Calculated properties

According to r2SCAN, the neutral point defect Si(Au) in NpAu2Si2 (I4/mmm) (25-atom cell, from the pure elements) (remark: doubtful: it includes the strain energy of another functional's geometry) has a formation energy of 1.26 eV.

At the r2SCAN level, a neutral Cd vacancy (site 4 of 4) in Cd4ZnTe5 (Cm) (30-atom cell, from the pure elements) (remark: doubtful) shows a formation energy of 2.82 eV.